compound & case & method & remark & reaction energy including product desorption [eV] & ΔE(ads. products), pre-desorption reaction energy [eV] & desorption energy of the gas-phase product [eV] \\
\hline
H-terminated Si(001)-(2×1) under −1.5% in-plane strain & reaction H* + H* → H2(g) (recombinative desorption; both atoms leave one Si atom) with both atoms from the first of two neighbouring top atoms that aren't dimerised (SiH-H and SiH-H), 2.29 nm² supercell & ωB97M-V//r²SCAN+rVV10 & not checked against measurements & 1.84 & 1.78 & 0.07 \\